At the DFT-HSE06 level, P replacing O in α-quartz SiO2 (P3221, No. 154) (charge state 0, total spin 1/2, approximate point group C1) shows a net spin on all the O atoms of 0.16 electrons, a net spin on all the P atoms of 0.79 electrons and a net spin on all the Si atoms of 0.04 electrons.

At the ωB97M-V/SMD//B3LYP-D4 with no outer waters level, the aqueous equilibrium [RuOF3(OH)(H2O)] + HF ⇌ [RuOF4(H2O)] + H2O (remark: not checked against measurements, and ωB97M-V/SMD's mean absolute error on binding constants is 8.1 log units) shows a log10 of the equilibrium constant at 25 °C of -6.9 and a standard Gibbs energy of reaction at 25 °C of 39.1 kJ/mol.

At the DFT-PBEsol level, the Zr adatom on Al-terminated D023 Al3Zr(001) (most stable bulk-truncated termination) (remark: the same calculation in r2SCAN missed its lab check on pure metals' adatoms; its lowest form is Zr on Al's site plus Al adatom; this ideal face wouldn't be stable in equilibrium) shows a migration barrier of 2.06 eV, an activation energy of diffusion, formation plus migration (stoichiometric crystal at 300 °C) of 3.24 eV and a saddle-point energy relative to the unreconstructed defect of 1.03 eV.

At the HISS level, oxygen vacancy with incorporated fluorine near the interface between amorphous Al2O3 and the amorphous In3GaZn2O8 beneath it (distance from interface 2 into the amorphous In3GaZn2O8: 6.7 Å) (remark: one site in one model; the defect moves or rebonds away from this site; a lower structure may be missing; not checked against measurements) shows a passivation reaction energy (negative if exothermic) exchanging atoms with F2 molecules (Fermi level at mid-gap of amorphous In3GaZn2O8) of -1.48 eV and a passivation reaction energy (negative if exothermic) from HF, releasing 1/2 H2 (Fermi level at mid-gap of amorphous In3GaZn2O8) of 1.56 eV.